Relaxed structures from a DFT study of interstitial F at the Si core of the basal 90° Shockley partial in SiC (P63mc)

They can include metastable forms and reference structures, such as a clean host or a free molecule. Learned potentials proposed many of the starting structures, and made any amorphous part.

The defect in the dipole's cell (C448FSi448, charge -1), relaxed in r2SCAN:
897
Lattice="19.5527 -20.1928 -1.5565 17.7566 20.1928 1.5522 0 0 12.3107" pbc="T T T"
Si 8.975 -2.387 -0.185
C 8.891 -5.504 -0.063
Si 30.355 -2.104 -0.064
C 17.584 -17.964 -0.011
Si 19.372 -17.342 -0.007
C 19.457 -15.448 -0.009
Si 15.939 -14.796 -0.01
Si 21.244 -14.823 -0.011
C 15.971 -12.904 -0.01
C 21.285 -12.92 -0.013
Si 14.205 -12.276 -0.01
Si 19.513 -12.287 -0.011
Si 24.853 -12.308 -0.021
C 14.205 -10.402 -0.012
C 19.521 -10.395 -0.011
C 24.866 -10.398 -0.015
Si 12.429 -9.792 -0.013
Si 17.743 -9.765 -0.01
Si 23.085 -9.754 -0.013
Si 28.434 -9.76 -0.018
C 12.412 -7.917 -0.018
C 17.721 -7.872 -0.01
C 23.076 -7.845 -0.01
C 28.445 -7.835 -0.011
Si 8.884 -7.354 -0.035
Si 14.171 -7.283 -0.012
Si 19.491 -7.239 -0.01
Si 24.86 -7.195 -0.011
Si 30.24 -7.211 -0.018
C 14.13 -5.406 -0.009
C 19.436 -5.35 -0.008
C 24.829 -5.289 -0.006
C 30.272 -5.308 -0.023
Si 10.645 -4.888 -0.019
Si 5.41 -4.812 -0.022
Si 15.875 -4.749 -0.007
Si 21.203 -4.703 -0.01
Si 32.085 -4.687 -0.016
Si 26.621 -4.608 0.024
C 10.653 -3.056 -0.01
C 5.493 -2.926 -0.019
C 15.772 -2.857 0
C 21.082 -2.809 -0.011
C 32.176 -2.787 -0.016
Si 13.988 -2.255 0.003
Si 3.792 -2.238 0.01
Si 19.265 -2.197 -0.005
Si 24.645 -2.113 0.009
C 13.782 -0.367 0.027
C 19.047 -0.312 -0.002
C 36.018 -0.304 -0.004
C 26.537 -2.688 0.097
C 4.058 -0.345 0.071
Si 5.933 0.243 0.122
Si 11.989 0.228 0.07
Si 27.148 0.519 0.362
Si 9.405 0.204 1.201
C 8.073 -3.028 1.362
Si 25.066 0.539 1.399
C 8.967 2.095 1.412
C 20.235 -17.98 1.534
C 22.121 -15.465 1.529
C 16.807 -15.432 1.529
Si 18.584 -14.808 1.528
Si 23.92 -14.85 1.521
C 13.326 -12.881 1.53
C 18.624 -12.912 1.527
C 23.954 -12.939 1.521
Si 16.856 -12.282 1.528
Si 22.179 -12.294 1.525
C 11.549 -10.41 1.527
C 16.86 -10.397 1.527
C 22.191 -10.394 1.527
C 27.54 -10.41 1.521
Si 9.773 -9.808 1.524
Si 15.084 -9.777 1.528
Si 20.409 -9.76 1.528
Si 25.762 -9.751 1.523
C 9.765 -7.943 1.511
C 15.063 -7.893 1.526
C 20.392 -7.861 1.529
C 25.763 -7.831 1.528
Si 11.53 -7.326 1.526
Si 16.825 -7.257 1.529
Si 22.169 -7.223 1.528
Si 27.552 -7.182 1.531
C 6.258 -5.456 1.515
C 11.509 -5.464 1.529
C 16.772 -5.371 1.532
C 22.119 -5.329 1.53
C 27.558 -5.266 1.543
Si 8.03 -4.877 1.457
Si 13.242 -4.788 1.529
Si 18.527 -4.725 1.531
Si 23.895 -4.671 1.53
Si 29.39 -4.653 1.524
C 2.893 -2.871 1.541
C 13.167 -2.897 1.541
C 18.41 -2.832 1.534
C 23.77 -2.777 1.536
C 29.464 -2.766 1.535
Si 6.374 -2.358 1.525
Si 11.396 -2.312 1.525
Si 16.609 -2.217 1.541
Si 21.938 -2.173 1.534
Si 33.12 -2.175 1.52
C 21.679 -0.291 1.534
C 33.379 -0.28 1.512
Si 19.886 0.329 1.542
Si 35.169 0.334 1.53
Si 29.921 0.393 1.534
C 14.379 2.177 1.549
C 19.717 2.222 1.543
Si 5.182 2.797 1.544
Si 10.751 2.757 1.514
Si 16.15 2.821 1.545
Si 21.463 2.866 1.541
Si 31.857 2.893 1.546
C 5.249 4.697 1.535
C 10.687 4.659 1.53
C 16.065 4.712 1.542
C 21.391 4.752 1.547
C 31.921 4.782 1.546
Si 7.056 5.309 1.508
Si 12.468 5.315 1.538
Si 17.836 5.355 1.542
C 7.078 7.229 1.525
C 12.443 7.224 1.539
C 17.797 7.251 1.542
C 23.115 7.287 1.549
C 28.424 7.322 1.545
Si 10.654 7.854 1.536
Si 16.012 7.869 1.542
Si 21.34 7.889 1.545
Si 26.65 7.915 1.55
C 10.659 9.768 1.539
C 16.008 9.763 1.542
C 21.328 9.767 1.542
C 26.643 9.777 1.539
Si 14.23 10.401 1.541
Si 19.558 10.397 1.542
Si 24.867 10.383 1.54
C 14.254 12.305 1.544
C 19.573 12.287 1.543
C 24.867 12.251 1.535
Si 16.041 12.929 1.544
Si 21.348 12.899 1.541
C 16.1 14.822 1.547
C 21.392 14.781 1.542
Si 17.894 15.45 1.548
Si 27.662 -2.073 1.615
C 11.154 -0.422 1.591
C 1.349 -0.317 1.552
C 16.386 -0.331 1.558
Si 3.154 0.303 1.568
Si 14.567 0.284 1.582
C 3.355 2.195 1.551
C 30.083 2.294 1.566
C 24.901 2.394 1.553
Si 26.661 2.983 1.608
C 26.662 4.846 1.578
Si 23.143 5.407 1.554
Si 28.423 5.455 1.551
C 18.011 17.346 1.555
Si 16.26 17.993 1.551
C 6.747 -0.522 1.758
C 28.121 -0.203 1.816
C 8.278 -0.527 2.471
Si 8.809 -2.358 2.905
Si 8.883 -7.34 3.045
C 8.879 -5.48 3.02
Si 10.619 -4.832 3.049
Si 24.683 -2.117 3.045
C 24.401 -0.233 3.003
C 30.819 -0.247 3.028
Si 22.55 0.36 3.05
Si 7.941 2.719 2.971
C 7.954 4.641 3.025
C 17.577 -17.964 3.068
Si 19.367 -17.342 3.07
C 19.453 -15.448 3.068
Si 15.949 -14.783 3.069
Si 21.241 -14.822 3.066
C 15.977 -12.897 3.068
C 21.283 -12.92 3.064
Si 14.208 -12.278 3.07
Si 19.511 -12.287 3.067
Si 24.855 -12.31 3.057
C 14.207 -10.404 3.068
C 19.521 -10.395 3.067
C 24.868 -10.399 3.063
Si 12.432 -9.796 3.065
Si 17.742 -9.767 3.067
Si 23.086 -9.754 3.065
Si 28.433 -9.758 3.062
C 12.418 -7.927 3.06
C 17.72 -7.874 3.068
C 23.077 -7.844 3.067
C 28.444 -7.832 3.071
Si 14.174 -7.285 3.063
Si 19.49 -7.241 3.068
Si 24.861 -7.195 3.066
Si 30.238 -7.206 3.071
C 14.133 -5.407 3.064
C 19.434 -5.352 3.07
C 24.832 -5.287 3.068
C 30.267 -5.295 3.079
Si 5.411 -4.818 3.064
Si 15.874 -4.747 3.07
Si 21.201 -4.706 3.069
Si 32.09 -4.697 3.069
Si 26.625 -4.614 3.074
C 5.499 -2.94 3.072
C 10.576 -2.937 3.056
C 15.768 -2.854 3.077
C 21.076 -2.815 3.071
C 32.19 -2.803 3.076
C 26.567 -2.687 3.089
Si 3.788 -2.248 3.08
Si 13.979 -2.248 3.085
Si 19.262 -2.199 3.074
Si 30.413 -2.115 3.062
C 13.696 -0.367 3.139
C 3.976 -0.35 3.11
C 19.037 -0.315 3.073
C 36.011 -0.302 3.079
Si 5.767 0.241 3.146
Si 0.508 0.321 3.095
Si 17.242 0.311 3.086
Si 32.564 0.358 3.055
C 6.069 2.131 3.067
C 11.66 2.119 3.085
C 17.065 2.204 3.082
C 22.348 2.249 3.082
C 32.712 2.256 3.08
Si 2.488 2.831 3.093
Si 13.451 2.782 3.089
Si 18.82 2.844 3.079
Si 24.066 2.932 3.103
Si 34.485 2.869 3.078
Si 29.276 3 3.101
C 13.375 4.68 3.079
C 18.737 4.731 3.081
C 24.025 4.806 3.103
C 29.299 4.855 3.088
Si 9.758 5.279 3.063
Si 15.155 5.335 3.081
Si 20.497 5.375 3.083
Si 25.78 5.445 3.11
Si 31.069 5.436 3.085
C 9.758 7.206 3.073
C 15.121 7.237 3.08
C 20.461 7.264 3.083
C 25.767 7.313 3.093
Si 7.978 7.864 3.068
Si 13.333 7.859 3.08
Si 18.682 7.879 3.081
Si 23.992 7.905 3.087
Si 29.309 7.917 3.084
C 13.333 9.763 3.081
C 18.672 9.765 3.081
C 23.983 9.772 3.08
Si 11.554 10.417 3.079
Si 16.899 10.399 3.081
Si 22.211 10.391 3.081
C 11.573 12.335 3.083
C 16.921 12.296 3.082
C 22.218 12.271 3.079
Si 18.7 12.918 3.082
Si 23.991 12.869 3.073
Si 13.368 12.95 3.081
C 13.418 14.848 3.082
C 18.757 14.807 3.085
Si 20.541 15.428 3.083
Si 15.224 15.467 3.085
C 15.337 17.364 3.089
Si 18.915 17.979 3.094
Si 11.819 0.219 3.186
C 27.524 2.393 3.167
Si 27.869 0.582 3.486
Si 8.34 0.213 4.293
C 8.059 -3.007 4.495
Si 29.972 0.54 4.489
C 8.795 2.081 4.502
C 20.233 -17.978 4.608
Si 22.038 -17.359 4.611
C 22.12 -15.464 4.604
C 16.805 -15.435 4.608
Si 18.583 -14.81 4.608
Si 23.919 -14.848 4.596
C 13.322 -12.89 4.609
C 18.623 -12.913 4.606
C 23.954 -12.938 4.596
Si 16.856 -12.282 4.608
Si 22.179 -12.294 4.602
C 11.55 -10.41 4.605
C 16.86 -10.397 4.607
C 22.192 -10.393 4.604
C 27.539 -10.41 4.597
Si 9.773 -9.809 4.6
Si 15.084 -9.775 4.606
Si 20.41 -9.76 4.606
Si 25.762 -9.751 4.602
C 9.766 -7.945 4.584
C 15.062 -7.891 4.605
C 20.393 -7.859 4.607
C 25.762 -7.829 4.606
Si 11.529 -7.324 4.59
Si 16.824 -7.256 4.607
Si 22.172 -7.22 4.606
Si 27.547 -7.175 4.611
C 6.259 -5.462 4.597
C 11.508 -5.459 4.582
C 16.771 -5.371 4.609
C 22.126 -5.324 4.608
C 27.537 -5.244 4.624
Si 8.022 -4.868 4.556
Si 13.248 -4.799 4.603
Si 18.526 -4.726 4.61
Si 23.906 -4.665 4.606
Si 29.343 -4.604 4.603
C 2.896 -2.865 4.62
C 13.181 -2.919 4.613
C 18.408 -2.834 4.612
C 23.806 -2.763 4.601
C 29.341 -2.631 4.601
Si 11.415 -2.365 4.626
Si 6.378 -2.299 4.608
Si 16.61 -2.217 4.616
Si 21.949 -2.171 4.603
Si 33.131 -2.176 4.605
C 1.366 -0.317 4.642
C 16.399 -0.332 4.623
C 21.684 -0.291 4.579
C 33.366 -0.283 4.611
Si 14.592 0.286 4.639
Si 19.886 0.328 4.601
Si 35.161 0.335 4.619
Si 25.113 0.39 4.603
C 3.37 2.189 4.635
C 14.394 2.179 4.622
C 19.714 2.221 4.616
C 24.952 2.291 4.635
C 30.143 2.394 4.63
Si 10.682 2.684 4.598
Si 5.202 2.783 4.628
Si 16.158 2.824 4.62
Si 21.458 2.866 4.617
Si 31.892 2.935 4.622
C 10.654 4.618 4.609
C 5.256 4.688 4.615
C 16.069 4.714 4.619
C 21.388 4.753 4.621
C 31.941 4.81 4.622
Si 7.063 5.295 4.587
Si 12.451 5.295 4.615
Si 17.838 5.357 4.619
Si 23.137 5.419 4.629
Si 28.423 5.447 4.636
C 7.08 7.222 4.603
C 12.435 7.214 4.616
C 17.798 7.252 4.62
C 23.112 7.294 4.625
C 28.424 7.318 4.626
Si 10.652 7.854 4.612
Si 16.013 7.87 4.619
Si 21.338 7.892 4.622
Si 26.65 7.914 4.629
C 10.658 9.769 4.616
C 16.008 9.764 4.619
C 21.327 9.769 4.62
C 26.643 9.776 4.617
Si 14.23 10.403 4.618
Si 19.557 10.397 4.62
Si 24.869 10.385 4.618
C 14.255 12.308 4.619
C 19.573 12.287 4.62
C 24.868 12.256 4.612
Si 16.042 12.93 4.621
Si 21.347 12.898 4.619
C 16.101 14.823 4.623
C 21.391 14.779 4.62
Si 17.894 15.451 4.624
C 18.011 17.349 4.632
Si 16.258 17.994 4.628
Si 27.376 -2.06 4.679
C 6.595 -0.403 4.687
Si 3.182 0.298 4.667
Si 26.664 2.98 4.686
C 26.657 4.842 4.656
C 11.024 -0.535 4.835
C 26.882 -0.228 4.824
C 9.482 -0.555 5.513
Si 8.975 -2.387 5.97
C 17.581 -17.966 6.144
Si 19.37 -17.343 6.148
C 19.456 -15.449 6.146
Si 15.937 -14.797 6.146
Si 21.243 -14.823 6.144
C 15.97 -12.905 6.145
C 21.284 -12.92 6.142
Si 14.205 -12.277 6.146
Si 19.512 -12.288 6.144
Si 24.853 -12.308 6.135
C 14.205 -10.402 6.144
C 19.521 -10.395 6.144
C 24.866 -10.398 6.14
Si 12.429 -9.791 6.143
Si 17.743 -9.765 6.145
Si 23.085 -9.753 6.143
Si 28.434 -9.76 6.137
C 12.412 -7.917 6.137
C 17.721 -7.872 6.145
C 23.077 -7.843 6.145
C 28.445 -7.833 6.144
Si 8.884 -7.354 6.121
Si 14.171 -7.283 6.144
Si 19.491 -7.24 6.146
Si 24.861 -7.194 6.146
Si 30.239 -7.209 6.133
C 8.89 -5.504 6.092
C 14.13 -5.406 6.146
C 19.436 -5.35 6.147
C 30.267 -5.295 6.126
Si 10.645 -4.888 6.136
Si 5.41 -4.812 6.134
Si 15.875 -4.749 6.149
Si 21.203 -4.704 6.146
Si 32.086 -4.692 6.138
C 10.653 -3.056 6.146
C 5.494 -2.926 6.136
C 21.082 -2.81 6.144
C 32.172 -2.787 6.134
Si 19.264 -2.197 6.149
Si 30.377 -2.111 6.122
C 19.044 -0.312 6.15
C 24.224 -0.256 6.104
C 30.65 -0.218 6.091
Si 22.481 0.352 6.129
Si 32.498 0.366 6.13
C 11.687 2.12 6.141
Si 7.952 2.723 6.09
C 7.957 4.644 6.125
Si 9.758 5.282 6.143
C 9.758 7.208 6.15
Si 7.978 7.864 6.145
C 24.831 -5.284 6.152
Si 26.624 -4.614 6.188
C 15.772 -2.857 6.156
Si 13.988 -2.255 6.158
Si 3.793 -2.238 6.165
Si 24.643 -2.113 6.171
C 13.781 -0.367 6.182
C 4.058 -0.345 6.226
C 36.017 -0.304 6.151
Si 11.989 0.228 6.225
Si 0.502 0.322 6.168
Si 17.235 0.31 6.164
C 6.1 2.14 6.183
C 17.062 2.203 6.161
C 22.338 2.249 6.152
C 32.7 2.255 6.16
C 27.508 2.356 6.236
Si 13.463 2.794 6.152
Si 18.82 2.841 6.158
Si 24.06 2.937 6.157
Si 29.265 2.943 6.184
Si 34.481 2.865 6.161
C 13.38 4.687 6.154
C 18.736 4.73 6.159
C 24.022 4.808 6.161
C 29.29 4.82 6.173
Si 15.158 5.338 6.156
Si 20.497 5.374 6.16
Si 25.778 5.447 6.185
Si 31.061 5.422 6.163
C 15.123 7.239 6.157
C 20.461 7.264 6.16
C 25.766 7.315 6.17
Si 13.334 7.858 6.154
Si 18.682 7.879 6.159
Si 23.991 7.906 6.164
Si 29.309 7.919 6.162
C 13.335 9.761 6.155
C 18.672 9.765 6.159
C 23.983 9.773 6.157
Si 11.556 10.412 6.155
Si 16.899 10.399 6.158
Si 22.211 10.391 6.158
C 11.578 12.326 6.158
C 16.922 12.296 6.159
C 22.218 12.271 6.157
Si 13.371 12.947 6.159
Si 18.701 12.919 6.159
Si 23.992 12.866 6.152
C 13.423 14.845 6.162
C 18.758 14.809 6.162
Si 20.542 15.43 6.162
Si 15.228 15.465 6.162
C 15.342 17.363 6.167
Si 18.918 17.98 6.173
C 26.565 -2.683 6.254
Si 5.933 0.243 6.277
Si 27.159 0.535 6.547
Si 9.405 0.204 7.356
C 8.073 -3.028 7.518
Si 8.03 -4.877 7.612
Si 25.06 0.54 7.568
C 8.967 2.094 7.567
C 20.235 -17.98 7.689
C 22.121 -15.466 7.684
C 16.807 -15.433 7.684
Si 18.584 -14.809 7.683
Si 23.92 -14.85 7.676
C 13.325 -12.882 7.685
C 18.623 -12.912 7.683
C 23.954 -12.939 7.676
Si 16.856 -12.282 7.683
Si 22.179 -12.294 7.68
C 11.549 -10.411 7.683
C 16.86 -10.398 7.683
C 22.192 -10.393 7.682
C 27.54 -10.411 7.675
Si 9.773 -9.808 7.68
Si 15.084 -9.777 7.683
Si 20.41 -9.76 7.683
Si 25.762 -9.752 7.679
C 9.765 -7.942 7.667
C 15.063 -7.893 7.681
C 20.392 -7.861 7.685
C 25.764 -7.831 7.684
Si 11.53 -7.326 7.681
Si 16.825 -7.256 7.684
Si 22.17 -7.222 7.685
Si 27.553 -7.185 7.689
C 6.258 -5.456 7.67
C 11.509 -5.464 7.684
C 16.772 -5.371 7.687
C 22.12 -5.328 7.686
C 27.561 -5.269 7.702
Si 13.242 -4.788 7.685
Si 18.527 -4.725 7.687
Si 23.897 -4.67 7.691
Si 29.393 -4.664 7.682
C 2.893 -2.871 7.696
C 13.167 -2.897 7.696
C 18.409 -2.832 7.689
C 23.773 -2.777 7.693
C 29.463 -2.767 7.674
Si 6.374 -2.358 7.681
Si 11.396 -2.312 7.681
Si 16.609 -2.217 7.696
Si 21.937 -2.172 7.688
Si 33.13 -2.179 7.677
C 11.154 -0.422 7.747
C 1.35 -0.317 7.706
C 16.386 -0.331 7.712
C 21.67 -0.291 7.678
C 33.366 -0.284 7.661
Si 3.154 0.302 7.723
Si 14.567 0.284 7.737
Si 19.881 0.329 7.691
Si 35.163 0.334 7.682
Si 29.925 0.385 7.693
C 3.355 2.194 7.706
C 14.378 2.177 7.704
C 19.716 2.222 7.695
C 30.082 2.285 7.72
C 24.901 2.396 7.71
Si 5.182 2.797 7.699
Si 10.751 2.757 7.67
Si 16.15 2.821 7.7
Si 21.46 2.868 7.694
Si 31.856 2.889 7.704
C 5.249 4.697 7.69
C 10.687 4.658 7.685
C 16.065 4.712 7.697
C 21.39 4.753 7.7
C 31.92 4.778 7.702
C 26.659 4.852 7.732
Si 7.056 5.309 7.663
Si 12.468 5.315 7.693
Si 17.835 5.355 7.697
Si 23.141 5.409 7.706
Si 28.423 5.457 7.708
C 7.077 7.229 7.68
C 12.443 7.224 7.694
C 17.797 7.251 7.697
C 23.115 7.288 7.702
C 28.424 7.324 7.7
Si 10.654 7.852 7.69
Si 16.012 7.869 7.697
Si 21.339 7.889 7.699
Si 26.649 7.916 7.706
C 10.658 9.767 7.692
C 16.008 9.763 7.697
C 21.328 9.767 7.697
C 26.643 9.778 7.695
Si 14.231 10.4 7.695
Si 19.558 10.397 7.698
Si 24.867 10.384 7.696
C 14.257 12.304 7.696
C 19.573 12.287 7.698
C 24.866 12.252 7.69
Si 16.043 12.928 7.698
Si 21.348 12.899 7.696
C 16.102 14.822 7.7
C 21.392 14.781 7.697
Si 17.895 15.449 7.702
C 18.013 17.346 7.708
Si 16.263 17.993 7.704
Si 27.666 -2.093 7.78
Si 26.657 2.995 7.764
C 6.747 -0.523 7.913
C 28.156 -0.237 7.901
C 8.278 -0.528 8.627
Si 8.809 -2.358 9.061
C 24.352 -0.23 9.143
Si 7.941 2.719 9.126
C 17.579 -17.964 9.223
Si 19.367 -17.342 9.225
C 19.454 -15.447 9.223
Si 15.949 -14.783 9.225
Si 21.241 -14.822 9.221
C 15.977 -12.897 9.223
C 21.283 -12.92 9.219
Si 14.208 -12.279 9.225
Si 19.511 -12.287 9.222
Si 24.856 -12.31 9.212
C 14.207 -10.404 9.223
C 19.521 -10.395 9.222
C 24.868 -10.399 9.218
Si 12.432 -9.796 9.221
Si 17.742 -9.767 9.223
Si 23.086 -9.753 9.221
Si 28.434 -9.761 9.217
C 12.418 -7.927 9.215
C 17.72 -7.874 9.223
C 23.078 -7.843 9.223
C 28.445 -7.838 9.225
Si 8.883 -7.341 9.201
Si 14.174 -7.284 9.219
Si 19.49 -7.24 9.224
Si 24.863 -7.193 9.223
Si 30.245 -7.224 9.216
C 8.879 -5.48 9.175
C 14.133 -5.407 9.219
C 19.434 -5.351 9.226
C 24.836 -5.285 9.225
C 30.283 -5.334 9.213
Si 5.411 -4.818 9.22
Si 10.619 -4.832 9.204
Si 15.874 -4.747 9.226
Si 21.201 -4.705 9.225
Si 32.098 -4.709 9.22
Si 26.633 -4.604 9.238
C 5.499 -2.94 9.228
C 10.576 -2.937 9.211
C 15.769 -2.853 9.233
C 21.076 -2.813 9.225
C 32.214 -2.814 9.217
Si 3.788 -2.248 9.235
Si 13.979 -2.248 9.24
Si 19.262 -2.198 9.229
Si 30.436 -2.153 9.214
Si 24.688 -2.109 9.205
C 19.036 -0.314 9.227
C 30.817 -0.265 9.182
C 36.01 -0.303 9.23
Si 0.507 0.32 9.248
Si 17.241 0.311 9.24
Si 22.527 0.36 9.196
Si 32.561 0.351 9.215
C 6.069 2.131 9.222
C 11.66 2.119 9.241
C 17.064 2.204 9.236
C 22.339 2.252 9.234
C 32.711 2.251 9.236
Si 2.488 2.831 9.248
Si 13.451 2.782 9.244
Si 18.82 2.844 9.233
Si 34.484 2.867 9.235
C 7.954 4.641 9.18
C 13.376 4.68 9.235
C 18.737 4.731 9.235
C 29.298 4.853 9.241
Si 9.758 5.279 9.219
Si 15.156 5.334 9.237
Si 20.497 5.375 9.238
Si 31.068 5.434 9.241
C 9.758 7.206 9.228
C 15.122 7.236 9.236
C 20.461 7.264 9.238
C 25.767 7.314 9.249
Si 7.978 7.864 9.223
Si 13.334 7.858 9.235
Si 18.682 7.879 9.236
Si 23.992 7.905 9.242
Si 29.309 7.917 9.24
C 13.335 9.761 9.235
C 18.672 9.765 9.236
C 23.983 9.772 9.235
Si 11.556 10.412 9.23
Si 16.899 10.399 9.236
Si 22.211 10.391 9.236
C 11.577 12.326 9.228
C 16.921 12.296 9.237
C 22.218 12.272 9.235
Si 13.37 12.945 9.233
Si 18.7 12.918 9.238
Si 23.991 12.868 9.229
C 13.422 14.843 9.231
C 18.757 14.807 9.24
Si 20.541 15.428 9.239
Si 15.228 15.465 9.237
C 15.343 17.363 9.238
Si 18.915 17.979 9.249
C 26.579 -2.675 9.252
C 13.696 -0.367 9.295
C 3.975 -0.35 9.265
Si 5.767 0.24 9.301
Si 11.819 0.219 9.342
C 27.524 2.388 9.305
Si 24.055 2.942 9.255
Si 29.274 2.997 9.254
C 24.021 4.812 9.255
Si 25.778 5.446 9.266
Si 27.845 0.568 9.613
Si 8.34 0.213 10.448
Si 29.975 0.533 10.647
C 9.766 -7.945 10.74
Si 11.529 -7.324 10.745
C 11.508 -5.459 10.737
Si 8.022 -4.868 10.711
Si 29.374 -4.645 10.735
C 8.059 -3.007 10.651
C 29.433 -2.771 10.678
C 21.675 -0.289 10.734
Si 25.051 0.417 10.731
C 8.795 2.081 10.657
Si 7.063 5.295 10.742
C 20.233 -17.978 10.763
Si 22.038 -17.359 10.766
C 22.12 -15.463 10.759
C 16.808 -15.431 10.763
Si 18.585 -14.808 10.763
Si 23.919 -14.848 10.752
C 13.322 -12.89 10.764
C 18.624 -12.912 10.762
C 23.954 -12.938 10.751
Si 16.857 -12.281 10.763
Si 22.179 -12.294 10.757
C 11.55 -10.411 10.76
C 16.86 -10.397 10.762
C 22.192 -10.394 10.759
C 27.539 -10.412 10.753
Si 9.773 -9.809 10.755
Si 15.084 -9.775 10.761
Si 20.41 -9.759 10.761
Si 25.762 -9.752 10.757
C 15.062 -7.891 10.76
C 20.393 -7.859 10.762
C 25.762 -7.832 10.761
Si 16.824 -7.256 10.762
Si 22.172 -7.22 10.762
Si 27.548 -7.176 10.765
C 6.259 -5.462 10.752
C 16.771 -5.371 10.764
C 22.125 -5.323 10.763
C 27.546 -5.253 10.777
Si 13.248 -4.799 10.759
Si 18.527 -4.725 10.765
Si 23.906 -4.664 10.761
C 2.895 -2.865 10.776
C 13.181 -2.919 10.768
C 18.409 -2.833 10.768
C 23.802 -2.762 10.753
Si 11.415 -2.365 10.781
Si 6.378 -2.299 10.763
Si 16.61 -2.217 10.772
Si 21.949 -2.169 10.757
Si 33.132 -2.181 10.766
C 6.595 -0.403 10.843
C 1.364 -0.317 10.797
C 16.4 -0.331 10.779
C 33.376 -0.284 10.764
Si 3.181 0.298 10.822
Si 14.593 0.286 10.795
Si 19.882 0.328 10.757
Si 35.164 0.334 10.772
C 3.369 2.189 10.79
C 14.394 2.179 10.778
C 19.711 2.222 10.772
C 24.929 2.312 10.785
C 30.141 2.392 10.78
Si 10.682 2.684 10.753
Si 5.202 2.783 10.783
Si 16.158 2.824 10.776
Si 21.454 2.867 10.773
Si 31.891 2.933 10.778
Si 26.658 2.967 10.835
C 10.654 4.618 10.764
C 5.256 4.687 10.77
C 16.07 4.713 10.774
C 21.387 4.754 10.777
C 26.657 4.834 10.808
C 31.941 4.809 10.777
Si 12.451 5.295 10.77
Si 17.838 5.356 10.775
Si 23.136 5.421 10.784
Si 28.422 5.444 10.79
C 7.08 7.221 10.758
C 12.436 7.213 10.771
C 17.798 7.251 10.775
C 23.111 7.295 10.781
C 28.424 7.315 10.781
Si 10.652 7.853 10.768
Si 16.014 7.869 10.774
Si 21.337 7.892 10.777
Si 26.65 7.913 10.784
C 10.659 9.768 10.77
C 16.008 9.763 10.774
C 21.326 9.769 10.775
C 26.643 9.775 10.773
Si 14.23 10.402 10.773
Si 19.556 10.397 10.775
Si 24.868 10.385 10.773
C 14.254 12.307 10.774
C 19.572 12.287 10.776
C 24.868 12.256 10.767
Si 16.041 12.93 10.776
Si 21.347 12.898 10.775
C 16.1 14.823 10.777
C 21.391 14.779 10.776
Si 17.894 15.451 10.78
C 18.011 17.348 10.786
Si 16.258 17.993 10.783
Si 27.429 -2.009 10.875
C 26.759 -0.175 10.895
C 11.024 -0.535 10.991
C 9.482 -0.555 11.668
F 28.541 -1.12 12.002
Si 7.952 2.723 12.245
C 24.207 -0.254 12.257
C 30.715 -0.195 12.25
Si 0.502 0.322 12.323
Si 17.237 0.311 12.321
Si 22.474 0.352 12.288
Si 32.521 0.375 12.29
C 6.099 2.14 12.338
C 11.687 2.12 12.296
C 17.063 2.204 12.318
C 22.333 2.25 12.309
C 32.71 2.264 12.315
Si 13.463 2.794 12.308
Si 18.82 2.841 12.314
Si 24.053 2.943 12.313
Si 29.263 2.94 12.336
Si 34.485 2.87 12.316
C 7.957 4.644 12.28
C 13.38 4.686 12.31
C 18.737 4.73 12.315
C 24.02 4.812 12.318
C 29.29 4.819 12.327
Si 9.758 5.282 12.298
Si 15.159 5.338 12.311
Si 20.498 5.374 12.317
Si 25.779 5.441 12.34
Si 31.061 5.422 12.318
C 9.759 7.208 12.306
C 15.123 7.238 12.312
C 20.461 7.264 12.316
C 25.767 7.311 12.325
Si 7.978 7.864 12.3
Si 13.334 7.858 12.309
Si 18.682 7.878 12.315
Si 23.992 7.904 12.32
Si 29.309 7.918 12.317
C 13.336 9.76 12.311
C 18.672 9.765 12.314
C 23.983 9.771 12.313
Si 11.557 10.41 12.311
Si 16.898 10.399 12.314
Si 22.211 10.391 12.314
C 11.579 12.321 12.313
C 16.92 12.297 12.315
C 22.218 12.271 12.312
Si 13.371 12.946 12.316
Si 18.7 12.919 12.315
Si 23.992 12.866 12.308
C 13.424 14.841 12.318
C 18.757 14.809 12.318
Si 20.541 15.43 12.317
Si 15.227 15.465 12.318
C 15.345 17.362 12.322
Si 18.916 17.98 12.329
C 27.508 2.348 12.388
